compound	system	functional	remark	result
gaseous SiCl2I	name: dichloroiodosilyl radical	ωB97M-V//ωB97X-D3(BJ)	-	proportion of Si 3p character in the vertically ionised molecular orbital 30 %; proportion of Si 3s character in the vertically ionised molecular orbital 22 %; proportion of Cl 3p character in the vertically ionised molecular orbital 22 %; proportion of I 5p character in the vertically ionised molecular orbital 21 %; hole-orbital weight outside the occupied free-atom shells (vertical ionization) 4 %; root-mean-square (RMS) radius of the orbital from which the electron is removed in vertical ionization 2.0 angstrom
gaseous SiMe(CF3)	name: methyl(trifluoromethyl)silicon	ωB97M-V//ωB97X-D3(BJ)	-	proportion of Si 3p character in the vertically ionised molecular orbital 47 %; proportion of Si 3s character in the vertically ionised molecular orbital 24 %; proportion of C 2p character in the vertically ionised molecular orbital 12 %; proportion of F 2p character in the vertically ionised molecular orbital 6 %; proportion of H 1s character in the vertically ionised molecular orbital 4 %; hole-orbital weight outside the occupied free-atom shells (vertical ionization) 4 %
gaseous Si(NMe2)3	name: tris(dimethylamido)silicon	ωB97M-V//ωB97X-D3(BJ)	-	proportion of Si 3p character in the vertically ionised molecular orbital 35 %; proportion of N 2p character in the vertically ionised molecular orbital 29 %; proportion of Si 3s character in the vertically ionised molecular orbital 18 %; proportion of H 1s character in the vertically ionised molecular orbital 5 %; proportion of C 2p character in the vertically ionised molecular orbital 5 %; hole-orbital weight outside the occupied free-atom shells (vertical ionization) 4 %
gaseous SiMeBr2	name: dibromo(methyl)silicon	ωB97M-V//ωB97X-D3(BJ)	-	proportion of Si 3p character in the vertically ionised molecular orbital 41 %; proportion of Br 4p character in the vertically ionised molecular orbital 28 %; proportion of Si 3s character in the vertically ionised molecular orbital 18 %; proportion of C 2p character in the vertically ionised molecular orbital 5 %; hole-orbital weight outside the occupied free-atom shells (vertical ionization) 4 %; root-mean-square (RMS) radius of the orbital from which the electron is removed in vertical ionization 1.9 angstrom
gaseous SiPh	name: phenylsilicon	ωB97M-V//ωB97X-D3(BJ)	-	proportion of Si 3p character in the vertically ionised molecular orbital 95 %; root-mean-square (RMS) radius of the orbital from which the electron is removed in vertical ionization 1.7 angstrom
gaseous SiCpCl2	name: dichloro(cyclopentadienyl)silicon	ωB97M-V//ωB97X-D3(BJ)	-	proportion of Si 3p character in the vertically ionised molecular orbital 41 %; proportion of Cl 3p character in the vertically ionised molecular orbital 23 %; proportion of Si 3s character in the vertically ionised molecular orbital 19 %; proportion of C 2p character in the vertically ionised molecular orbital 9 %; hole-orbital weight outside the occupied free-atom shells (vertical ionization) 5 %; root-mean-square (RMS) radius of the orbital from which the electron is removed in vertical ionization 1.8 angstrom
gaseous Si(NHtBu)2	name: bis(tert-butylamido)silicon	ωB97M-V//ωB97X-D3(BJ)	-	proportion of Si 3p character in the vertically ionised molecular orbital 39 %; proportion of Si 3s character in the vertically ionised molecular orbital 37 %; proportion of N 2p character in the vertically ionised molecular orbital 9 %; proportion of H 1s character in the vertically ionised molecular orbital 7 %; root-mean-square (RMS) radius of the orbital from which the electron is removed in vertical ionization 1.7 angstrom
gaseous B(SiH3)3	name: tris(silyl)borane	ωB97M-V//ωB97X-D3(BJ)	-	proportion of Si 3p character in the vertically ionised molecular orbital 39 %; proportion of B 2p character in the vertically ionised molecular orbital 36 %; proportion of H 1s character in the vertically ionised molecular orbital 20 %; root-mean-square (RMS) radius of the orbital from which the electron is removed in vertical ionization 2.0 angstrom
gaseous SiMe2(NEt2)	name: (diethylamido)dimethylsilicon	ωB97M-V//ωB97X-D3(BJ)	-	proportion of Si 3p character in the vertically ionised molecular orbital 47 %; proportion of N 2p character in the vertically ionised molecular orbital 18 %; proportion of Si 3s character in the vertically ionised molecular orbital 13 %; proportion of C 2p character in the vertically ionised molecular orbital 8 %; proportion of H 1s character in the vertically ionised molecular orbital 7 %; hole-orbital weight outside the occupied free-atom shells (vertical ionization) 5 %
gaseous n-Si4H10	name: tetrasilane	ωB97M-V//ωB97X-D3(BJ)	-	proportion of Si 3p character in the vertically ionised molecular orbital 83 %; proportion of H 1s character in the vertically ionised molecular orbital 10 %; hole-orbital weight outside the occupied free-atom shells (vertical ionization) 5 %; root-mean-square (RMS) radius of the orbital from which the electron is removed in vertical ionization 2.2 angstrom
gaseous Co(SiH3)(CO)2	name: dicarbonyl(silyl)cobalt	ωB97M-V//ωB97X-D3(BJ)	a ground state's spin is unsure; spin-contaminated	proportion of Si 3p character in the vertically ionised molecular orbital 45 %; proportion of Co 4s character in the vertically ionised molecular orbital 11 %; proportion of Co 3d character in the vertically ionised molecular orbital 8 %; proportion of C 2p character in the vertically ionised molecular orbital 7 %; proportion of H 1s character in the vertically ionised molecular orbital 6 %; proportion of C 2s character in the vertically ionised molecular orbital 6 %
gaseous SiMe2(OSiH3)	name: dimethyl(siloxo)silicon	ωB97M-V//ωB97X-D3(BJ)	-	proportion of Si 3p character in the vertically ionised molecular orbital 55 %; proportion of Si 3s character in the vertically ionised molecular orbital 14 %; proportion of O 2p character in the vertically ionised molecular orbital 8 %; proportion of C 2p character in the vertically ionised molecular orbital 8 %; proportion of H 1s character in the vertically ionised molecular orbital 8 %; hole-orbital weight outside the occupied free-atom shells (vertical ionization) 5 %